Calculated properties

r²SCAN+D3(BJ) gives Hf4VSSe9 (space group P3m1) a mass density of 6.964 g/cm3, an average distance from each atom to its closest neighbor of 2.619 Å, an a-axis lattice constant of 3.697 Å, a lattice constant c of 30.37 Å and an avg. NN distance at the V site (6 neighbors) of 2.508 Å.

HSE03 predicts that LaTaN<sub>2</sub>O (space group Fmmm, orthorhombic) has a calculated bandgap of 1.41 eV. When LaTaN2O (phase not stated) is measured, the optical gap is 2.0 eV (powder, diffuse reflectance onset).